DFT results

MnSe [P-3m1] by r2SCAN+rVV10 => largest local moment 4.19 μ_B, magnetization 0.00 T, energetic preference for ferromagnetism over the lowest-lying alternative ordering -139.2 meV per magnetic atom
LuNaCs2Cl6 [P-3m1] by GGA-PBE => computed band gap 5.13 eV
ZrP2O7 [R-3] by r2SCAN+U => heat of formation -2.94 eV/atom
K2CuP [P3121] by HSE => computed minimum direct band gap 1.86 eV, mass density 2.53 g cm⁻³, signed distance to the hull of all other phases (positive above) 109 meV atom⁻¹
Ir2Mo [Immm] by r²SCAN => magnetization M 0.00 μB/atom
ordered Bi2Te1.5S1.5 [R3m] by r2SCAN+D4 => mass density 7.14 g cm⁻³, signed distance to the hull of all other phases (positive above) 14 meV atom⁻¹
WCrSr2O6 double perovskite [I4/m] by r2SCAN+U => largest local moment 2.99 μ_B, magnetization 0.00 T, energetic preference for ferromagnetism over the lowest-lying alternative ordering -15.9 meV per magnetic atom
Mn2O3 [R-3] by GGA-PBE => mass density 5.20 g cm⁻³, signed distance to the hull of all other phases (positive above) 25 meV atom⁻¹, cohesive energy per atom 5.06 eV/atom; vs lab value: Mn2O3 (phase not stated): density = 4.81 g/cm³, cohesive energy = 4.76 eV per atom